Q: What does r2SCAN give for Na3NpTi2S6 (sodium neptunium titanium sulfide) (C2/m, no. 12)?
A: The Fermi-level density of states is 0.45 per eV per atom.